BaSr5Ga6 (Cm) / r²SCAN+SOC / energy relative to the composition-weighted average of BaGa and SrGa in their R-3m forms: 2.897 meV/atom
Ba1 Ga3 Sr2 (P-1, No. 2) / SOGGA11 (remark: doubtful) / energy relative to the composition-weighted average of BaGa and SrGa in their R-3m forms: 3.011 meV/atom